Computed values

double perovskite OsNaBa₂O₆
functional: HSE06 hybrid DFT
net magnetic moment: 0.1 μB/atom
measured: saturation moment per atom = 0.02 μB (double perovskite)

cubic perovskite VPbO₃, ferromagnetically ordered
functional: revPBE
net magnetic moment: 0.1 μB/atom

α-molybdenum trichloride, biaxial ε_∥ = -3.6%, (001) plane
functional: HSE06@PBE
net magnetic moment: 0.0 μB/atom

CsCoSi3O8 (C2)
functional: PBE+U
net magnetic moment: 0.0 μB/atom

HfTiCrN₃ (P3m1)
functional: DFT (PBEsol)
net magnetic moment: 0.3 μB/atom

MnTe (manganese telluride) (Fm-3m)
functional: DFT-LDA
remark: not the ground state
net magnetic moment: 2.2 μB/atom

W₂GdBSi (Cmcm)
functional: PBE+U
net magnetic moment: 0.0 μB/atom

Au₃RuEu₁₀ (P6₃/mmc)
functional: PBE+U
net magnetic moment: 5.3 μB/atom